First-principles data

Q: What does PET-OMAD-S+D3(BJ) (machine-learned potential) give for an isolated sheet of Hf3S4Se2 (Cm, no. 8) (1-layer slab)?
A: The energy of cleavage is 0.67 J m⁻².

Task: estimate the PBE+D3(BJ) result for an isolated sheet of gamma-InSe (R3m, no. 160) (3-layer slab).
Answer: energy of cleavage 0.32 J m⁻²

Task: estimate the PET-MAD-S 1.6+D3(BJ) (machine-learned potential) result for an isolated sheet of InTe (R3m, no. 160) (2-layer slab).
Answer: energy of cleavage 0.30 J m⁻²

Task: estimate the rev-vdW-DF2 result for a sheet of 2H-WS2 (P63/mmc) (3 layers).
Answer: energy of cleavage 0.39 J m⁻²

Q: What does r²SCAN+rVV10 give for a sheet of NbMoS4 (C2/m) (2 layers)?
A: The energy of cleavage is 0.40 J m⁻².

Q: What does PBE+D3(BJ) give for an isolated sheet of SnO (Pmn2_1, no. 31) (2-layer slab)?
A: The energy of cleavage is 0.41 J m⁻².

Task: estimate the PBE+D3(BJ) result for a sheet of Sb2STe2 (R3m) (3 layers).
Answer: energy of cleavage 0.58 J m⁻²

Q: What does r²SCAN+D3(BJ) give for a sheet of PdPtSTe (R3m) (2 layers)?
A: The energy of cleavage is 0.78 J m⁻².